Simulation summary

Formula & Symmetry & System & Functional & Remark & Formation energy per atom [eV atom⁻¹] & observed \\
\hline
CrB-type NiPr & - & - & r2SCANh & - & -0.24 & formation enthalpy -56.2 kJ/mol (CrB type) \\
full-Heusler SnVNi₂ & - & - & r2SCAN+rVV10 & - & -0.15 & - \\
roaldite (Fe₄N) & - & - & PBEsol & - & -0.07 & formation enthalpy -2.5 kcal/mol (298 K) \\
mullite-type Mn₂BiO₅ & - & - & MS2 & - & -1.80 & - \\
L12 Cu₃Pd & - & - & r2SCAN0 & - & -0.16 & - \\
A15 GaV₃ & Pm-3n & - & r²SCAN & - & -0.25 & - \\
ilmenite (TiFeO₃) & - & on the r2SCAN+U structure & RPA & from ferromagnetic bcc Fe, hcp Ti and O₂ molecules & -2.51 & formation enthalpy -1232 kJ/mol (ilmenite, 298 K) \\
chalcopyrite ZnSnP2 & I-42d & - & PBE0 & - & -0.27 & formation enthalpy -86.6 kJ/mol, or -0.224 eV/atom \\